Calculated properties

At the HSE06 level, interstitial H near the interface of nitrided SiO2 on 4H-SiC(11-20) (d = 1.5 Å from interface 2 into a-SiO2, bonding: 1 N (q = +1), 1 Si (q = -1)) (remark: one site in one model; a metastable level; the defect moves or rebonds away from this site; this method missed its lab check) shows a (0/-1) charge transition level above the VBM of 4H-SiC of 1.61 eV, a 0/-1 transition level below the CBM of 4H-SiC of 1.53 eV, a thermodynamic transition level ε(0/-1) relative to the valence band maximum of amorphous SiO2 of 4.20 eV and a CTL (0/-1) depth below the a-SiO2 CBM of 3.28 eV.